First-principles data

rMS-RPBEl run on CoNiW₂As₄ (P-3m1) finished: D(E) averaged from about 0.2 eV below to about 0.2 eV above EF = 0.342 states/eV per atom
MACE-MPA-0 (machine-learned potential) run on ordered Na₀.₅Li₀.₅BeP (P-3m1) finished: wavenumber of the lowest-lying optical phonon at the Brillouin zone centre (negative if imaginary) = 114.0 cm^-1
HSEsol run on VMoIrAu (Pmmm), using the VMoIrRh cell parameters finished: D(E) averaged from about 0.2 eV below to about 0.2 eV above EF = 0.450 states/eV per atom, mean magnitude of the group velocity on the Fermi surface = 5.156 10⁵ m/s
r2SCAN-L run on Pt₂AgSn (Fm-3m) finished: D(E) averaged from about 0.2 eV below to about 0.2 eV above EF = 0.407 states/eV per atom, mean magnitude of the group velocity on the Fermi surface = 9.191 10⁵ m/s
HSE06 hybrid DFT run on infinite-layer CaCuO₂, -2% uniaxial deformation along [100] finished: mean atomic volume = 11.6 A^3/atom
HSE06 hybrid DFT run on Sb3AsNb4O16 (P1) finished: wavenumber of the lowest-lying optical phonon at the Brillouin zone centre (negative if imaginary) = 63.25 cm^-1
PET-OMat-S (machine-learned potential) run on LaNiBi (F-43m) finished: mean atomic volume = 25.5 A^3/atom
DFT-LDA run on ordered Zr₀.₅Ti₀.₅SeTe (P2/m) finished: ΔHf = -1.03 eV atom⁻¹